r2SCAN+rVV10 predicts that cubic Sb5Se8 in #216 has an electrons per atom (filled shells, Sb 5s) of 1.9, a band centre from the Fermi level (filled shells, Sb 5s) of -8.96 eV, an electrons per atom (filled shells, Sb 5p) of 2.5, an electrons per atom (filled shells, Se 4p) of 4.5 and a band centre from the Fermi level (filled shells, Se 4p) of -3.07 eV.
r2SCAN predicts that orthorhombic BaSr3 in #47 has an elastic constant (C11) of 20.7 GPa, an elastic constant (C12) of 10.6 GPa, an elastic constant (C13) of 1.7 GPa, an elastic constant (C22) of 12.3 GPa, an elastic constant (C23) of 9.5 GPa and an elastic constant (C33) of 21.6 GPa.
r2SCAN+rVV10 gives orthorhombic AuGaBi3 in #46 a reflectance (450 nm) of 67 %, a reflectance (550 nm) of 72 %, a reflectance (633 nm) of 75 % and a reflectance (650 nm) of 75 %.
r2SCAN+rVV10 gives tetragonal CaTeSe2 in #123 a nearest neighbours (Ca–Se) of 2.98 Å and a nearest neighbours (Te–Se) of 2.98 Å.
r2SCAN+U predicts that monoclinic RbPu(CO3)2 in #15 has a mean Bader basin volume (Rb) of 25.6 Å³, a mean Bader basin volume (Pu) of 18.2 Å³, a mean Bader basin volume (C) of 3.2 Å³ and a mean Bader basin volume (O) of 15.9 Å³.
r2SCAN predicts that tetragonal Pd14SnSb in #123 has a permittivity at 633 nm (ε1) of -9.2 and a permittivity at 633 nm (ε2) of 18.
r2SCAN predicts that monoclinic Ag2BiZnF8 in #10 has a field gradient Vzz (Ag) of -9.44 ×10²¹ V/m², a field gradient's asymmetry (Ag) of 0.35, a field gradient Vzz (Bi) of -23.3 ×10²¹ V/m², a field gradient's asymmetry (Bi) of 0.90, a quadrupole coupling size (Bi) of 238 MHz and a highest NQR line (Bi) of 37.0 MHz.
r2SCAN predicts that orthorhombic Y6Pt5Ag in #71 has a mean Bader basin volume (Y) of 14.7 Å³, a mean Bader basin volume (Pt) of 28.9 Å³ and a mean Bader basin volume (Ag) of 24.5 Å³.
r2SCAN predicts that tetragonal Sc2WRh9 in #123 has a wavelength (dip in reflectance) of 440 nm and a reflectance (dip in reflectance) of 54 %.
r2SCAN gives La2CoPtC in P4/mmm a unscreened plasma energy of free electrons of 3.72 eV, a lowest plasmon of 7.70 eV, a plasmonic quality −ε1/ε2 at 633 nm of 0.04, a sunlight absorbed by an opaque piece of 49 %, a daylight through a 10 nm film of 28 % and a mean interband ε2 from 800 to 2500 nm of 21.
r2SCAN predicts that tetragonal La3Ga2Ge3 in #108 has a states at the Fermi level per eV per atom of its element (La 5d) of 0.47, a states at the Fermi level per eV per atom of its element (La 4f) of 0.11, a states at the Fermi level per eV per atom of its element (Ga 4s) of 0.056, a states at the Fermi level per eV per atom of its element (Ga 4p) of 0.23, a states at the Fermi level per eV per atom of its element (Ge 4s) of 0.013 and a states at the Fermi level per eV per atom of its element (Ge 4p) of 0.44.
r2SCAN+rVV10 gives tetragonal K4AgBr6 in #128 an energy above hull of 17 meV/atom, a cohesive energy of 2.96 eV/atom and a density of 3.73 g/cm³.
r2SCAN gives monoclinic Mn2AgAu6 in #12 a nearest neighbours (Au–Au) of 2.79 Å, a nearest neighbours (Mn–Au) of 2.81 Å and a nearest neighbours (Ag–Au) of 2.84 Å.
r2SCAN+rVV10 gives rhombohedral BaLaRh in #166 an electrons per atom (filled shells, Ba 5p) of 5.9, a band centre from the Fermi level (filled shells, Ba 5p) of -14.00 eV, an electrons per atom (filled shells, La 5d) of 2.1, a band centre from the Fermi level (filled shells, La 5d) of -1.91 eV, an electrons per atom (filled shells, La 4f) of 0.2 and a band centre from the Fermi level (filled shells, La 4f) of -2.21 eV.
r2SCAN gives La3Mg4Ir4 in Immm a shear modulus of 28.2 GPa, a Young's modulus of 76.4 GPa, a Poisson ratio of 0.36, a density of 9.03 g/cm³, a hydrostatic bulk modulus of 88.2 GPa and a universal anisotropy index of 0.66.
r2SCAN+rVV10 predicts that cubic CePtSb in #216 has a mean Bader basin volume (Ce) of 20.8 Å³, a mean Bader basin volume (Pt) of 25.4 Å³ and a mean Bader basin volume (Sb) of 29.9 Å³.
r2SCAN+rVV10 predicts that cubic CaPt4Bi12 in #204 has a volume of 28.6 Å³/atom.
r2SCAN shifted to the HSE06 gap gives monoclinic Fr2BaNb2O7 in #12 a refractive index at long wavelengths of 2.06, an electronic permittivity of 4.25, a refractive index at 589 nm of 2.11, a birefringence at long wavelengths of 0.098, a birefringence at 589 nm of 0.106 and a Abbe number of 27.
r2SCAN+rVV10 shifted to the HSE06 gap predicts that triclinic C12H17AlK4O18 in #2 has a refractive index at long wavelengths of 1.57, an electronic permittivity of 2.45, a refractive index at 589 nm of 1.58, a birefringence at long wavelengths of 0.055, a birefringence at 589 nm of 0.058 and a Abbe number of 65.
r2SCAN+U gives monoclinic Ta2VO6 in #12 a bulk over shear modulus of 1.91, a longitudinal sound speed of 5.27 km/s, a transverse sound speed of 2.93 km/s, a mean sound speed of 3.26 km/s, a Debye temperature of 417 K and a minimum lattice thermal conductivity of 1.1 W/(m K).
r2SCAN gives orthorhombic Pd6Cu5S in #71 a mean Bader charge (Pd) of -0.14 e, a mean Bader charge (Cu) of 0.24 e and a mean Bader charge (S) of -0.36 e.
r2SCAN+U shifted to the HSE06 gap gives rhombohedral NiMn2V3(PO4)6 in #146 a refractive index at long wavelengths of 1.91, an electronic permittivity of 3.65, a refractive index at 589 nm of 2.03, a birefringence at long wavelengths of 0.040, a birefringence at 589 nm of 0.059 and an onset of direct absorption at 1 per μm of 2.50 eV.
r2SCAN gives Au7Sb in C2/m a mean Bader basin volume (Au) of 18.4 Å³ and a mean Bader basin volume (Sb) of 19.1 Å³.
r2SCAN+rVV10 predicts that orthorhombic InCrS3 in #36 has an energy above hull of 69 meV/atom, a cohesive energy of 3.97 eV/atom and a density of 4.26 g/cm³.
r2SCAN gives orthorhombic MoPt2 in #63 a plasma frequency of 5.38 eV, a rms Fermi velocity of 4.91 ×10⁵ m/s, a resistivity times mean free path of 9.24 ×10⁻¹⁶ Ω m², a lowest plasma frequency of 4.13 eV, a highest plasma frequency of 7.14 eV and a resistivity times mean free path along best axis of 6.00 ×10⁻¹⁶ Ω m².
HSE06 gives hexagonal Ba2SrI6 in #189 a calculated band gap of 3.70 eV.
r2SCAN gives SrCaCu in Cmcm a colour CIELAB (L*) of 86, a colour CIELAB (a*) of -2, a colour CIELAB (b*) of 13 and a colour CIELAB (C*) of 13.
r2SCAN+rVV10 predicts that cubic La3SbI3 in #214 has an interband ε2 (3 eV) of 2.6 and an interband ε2 (5 eV) of 3.9.
r2SCAN+rVV10 gives monoclinic NaPb2NpTe4 in #10 a net magnetic moment of 0.00 μB/atom.
r2SCAN predicts that tetragonal Sr2MgPd4As3 in #115 has a mean Bader basin volume (Sr) of 18.3 Å³, a mean Bader basin volume (Mg) of 6.7 Å³, a mean Bader basin volume (Pd) of 22.5 Å³ and a mean Bader basin volume (As) of 22.3 Å³.
r2SCAN gives 193Ir Mössbauer spectroscopy of orthorhombic CaRhIr2B2 in #65 an isomer shift against Ir metal (Ir) of -0.10 mm/s.
r2SCAN gives rhombohedral Hf3ZrRh4 in #166 a unscreened plasma energy of free electrons of 3.79 eV, a lowest plasmon of 12.07 eV, a plasmonic quality −ε1/ε2 at 633 nm of 0.46, a sunlight absorbed by an opaque piece of 39 %, a daylight through a 10 nm film of 38 % and a width of hyperbolic range of 0.00 eV.